| compound | space group | case | expt. | method | remark | result |
|---|---|---|---|---|---|---|
| GaSe | C2/m | - | - | rev-vdW-DF2 | - | lowest zone-center optical phonon frequency (negative if imaginary) 93.90 cm^-1 |
| AgSbCl4 | P3m1 | - | - | DFT-LDA | - | lowest zone-center optical phonon frequency (negative if imaginary) 29.43 cm^-1 |
| fluorite-type NiSi2 | - | +3% uniaxial deformation along [001], cell otherwise fixed | - | PET-MAD-S 1.6 (machine-learned potential) | - | lowest zone-center optical phonon frequency (negative if imaginary) 286.1 cm^-1 |
| Ba2CaSn3O9 | P4/mmm | - | - | rigid-ion Morse (force field) | - | lowest zone-center optical phonon frequency (negative if imaginary) -47.91 cm^-1 |
| MgCd2Zn3O6 | P3m1 | - | - | MACE-MPA-0 (machine-learned potential) | - | lowest zone-center optical phonon frequency (negative if imaginary) 33.71 cm^-1 |
| Mo3Al | Fm-3m | - | - | DFT (PBEsol) | - | lowest zone-center optical phonon frequency (negative if imaginary) 176.4 cm^-1 |
| KPb2PCl2 | P-6m2 | at 2 GPa | - | DFT (PBEsol) | - | lowest zone-center optical phonon frequency (negative if imaginary) 47.11 cm^-1 |
| MgZnO2 | Cm | +0.75% biaxial strain in the (001) plane | - | DFT (PBEsol) | - | lowest zone-center optical phonon frequency (negative if imaginary) 106.0 cm^-1; direction-averaged optical dielectric constant 3.756; n_∞ (orientational average) 1.938 |
| TaAs | I4_1md | +3% (110) biaxial strain | - | DFT (PBEsol) | - | lowest zone-center optical phonon frequency (negative if imaginary) 114.3 cm^-1 |
| Pb2NCl | P-4m2 | - | - | DFT-LDA | - | lowest zone-center optical phonon frequency (negative if imaginary) -70.65 cm^-1 |
| ordered ZnS0.5Te0.5 | R3m | uniaxially strained by +1.5% along [0001] | - | DFT (PBE) | - | lowest zone-center optical phonon frequency (negative if imaginary) 54.46 cm^-1 |
| cubic perovskite SrNbO3 | - | at a pressure of 5 GPa | - | RPBE | - | lowest zone-center optical phonon frequency (negative if imaginary) 107.3 cm^-1 |
| cubic WO3 | - | +1% (001) biaxial strain | - | PET-OMAD-S (machine-learned potential) | - | lowest zone-center optical phonon frequency (negative if imaginary) -245.7 cm^-1 |
| CdSnSeTe | Pmm2 | - | - | PBE+D3(BJ) | - | lowest zone-center optical phonon frequency (negative if imaginary) 40.53 cm^-1 |
| ZrTi2CrC4 | C2/m | - | - | PET-OMat-S (machine-learned potential) | - | lowest zone-center optical phonon frequency (negative if imaginary) 108.8 cm^-1 |
| ordered ZnSe0.5Te0.5 | P3m1 | at a pressure of 8 GPa | - | DFT (PBEsol) | - | lowest zone-center optical phonon frequency (negative if imaginary) 32.86 cm^-1 |
| WSi2 | P6/mmm | - | - | PET-OMat-S (machine-learned potential) | - | lowest zone-center optical phonon frequency (negative if imaginary) -146.7 cm^-1 |
| tetragonal BaTiO3 | P4mm | +1.8% shear, axes [110] and [001] | unstrained BaTiO3 (P4mm): electronic permittivity 5.8 (from n squared), refractive index 2.365 (at 546 nm) | DFT (PBEsol) | doubtful: the cells may differ in a second way, such as a distortion that only some of them made, so their differences needn't come from the stated change | lowest zone-center optical phonon frequency (negative if imaginary) 166.9 cm^-1; direction-averaged optical dielectric constant 5.977; n_∞ (orientational average) 2.445 |
| RbAu2Br3 | Cmcm | - | - | PET-OMAD-S (machine-learned potential) | - | lowest zone-center optical phonon frequency (negative if imaginary) -45.80 cm^-1 |
| In2Al2PSbAs2 | C2 | - | - | PET-OMAD-S (machine-learned potential) | - | lowest zone-center optical phonon frequency (negative if imaginary) 54.56 cm^-1 |
| TaNb2Ru9 | P4/mmm | - | - | PET-MAD-S 1.6 (machine-learned potential) | - | lowest zone-center optical phonon frequency (negative if imaginary) 82.03 cm^-1 |
| CuAu-I ordered In0.5Ga0.5As | P-4m2 | +1.5% (001) biaxial strain | - | SCAN | doubtful: the result may have an error that comes from the set-up or the analysis | lowest zone-center optical phonon frequency (negative if imaginary) 112.9 cm^-1 |
| ordered Ge0.5Si0.5O2 | P2_1 | -1.5% (001) biaxial strain | - | DFT (PBEsol) | - | lowest zone-center optical phonon frequency (negative if imaginary) 67.21 cm^-1 |
| BaSnHfZrO6 | R3m | - | - | MACE-MPA-0 (machine-learned potential) | - | lowest zone-center optical phonon frequency (negative if imaginary) 49.96 cm^-1 |